At the r2SCAN level, the Mn-F pair (Mn on Co's site and F off-centre on a vacant Co site) in Co (Fm-3m) (108-site supercell, 2.94 Å apart, on lattice sites 2.48 Å apart, sharing no host neighbours, F beside 4 Co) shows a local magnetic moment on Mn of 3.57 Bohr magnetons and a local magnetic moment on F of 0.09 Bohr magnetons.
According to r2SCAN, the Mn_Ru + O_i defect complex in Ru (ruthenium) (No. 194) (supercell of 96 sites, pair distance 3.22 Å, 2 shared host neighbours, O with 4 neighbouring Ru) (remark: the functionals find different magnetic states) has a local magnetic moment on Mn of 3.24 Bohr magnetons and a local magnetic moment on O of 0.00 Bohr magnetons.
According to optB86b-vdW on r2SCAN geometries, Mn on Nb's site in Nb (Im-3m) has a local magnetic moment on Mn of 2.04 Bohr magnetons.
According to optB86b-vdW on r2SCAN geometries, vacancy-assisted Mn migration in Nb2N (diniobium nitride) (No. 162) (replacing niobium, with a niobium-site vacancy as its partner) has a Mn magnetic moment in the lowest-energy configuration of 2.58 Bohr magnetons.